{"compound": "InBi2", "space_group": "C2/m", "method": "r2SCAN+rVV10", "net moment [μB per atom]": 0.00}
{"compound": "Ba2GeSiP4", "space_group": "P21/m", "method": "r²SCAN", "net moment [μB per atom]": 0.00}